Simulation summary

formula, space group, system, theory, remark, result
CuAl₅O₈, F-43m, (100) surface plane, DFT-r2SCAN, may be polar, surface energy 1.19 J/m2
Ca₄Cr₃VO₁₆, C222, -, r2SCAN+U, -, bulk modulus 79 GPa